a-In-Ga-O (cation ratio In:Ga = 1:2), O atom (bonded to 1 In and 2 Ga; 3.05 Å from the defect) at an O vacancy holding one H (charge +1; as H on metal; the missing O was bonded to 2 In and 1 Ga; nearest metals Ga at 1.9 Å, In at 2.7 Å, Ga at 3.0 Å, Ga at 3.2 Å and In at 3.2 Å) | HSE06 on r2SCAN geometries (remark: such values missed their lab check; a learned potential made the glass) | NQCC C_Q for ¹⁷O 4.22 MHz
amorphous HfO₂ on single-layer WS₂, Hf atom (bonded to 6 O at 2.02 to 2.46 Å; 2.1 Å from the defect's centre; 2.0 Å into the amorphous HfO2 from the interface) at an O dangling bond (backed by one Hf) (charge -1; 2.0 Å into the amorphous HfO2 from the interface) in a stack | HSE06 on HSE06+D3(BJ) geometries (remark: one small model of the interface) | ground-state IAO charge of Hf 1.57 e
isolated In adatom on siloxane-terminated α-quartz SiO₂(0001) | transition-state theory on PBEsol (remark: the same calculation in r2SCAN+rVV10 missed its lab check on barriers; the prefactor is assumed, and may be tenfold off; only a scale, as the barrier is under 3 kT) | Γ_hop per path in the easiest direction at 25 °C 6.8e+11 s⁻¹ | Γ_hop per path in the easiest direction at 100 °C 1.3e+12 s⁻¹ | Γ_hop per path in the easiest direction at 250 °C 3.1e+12 s⁻¹ | Γ_hop per path in the easiest direction at 400 °C 5.3e+12 s⁻¹
YAG (YAG), Nb(Y) defect | HSE | max. stable charge state q 2 e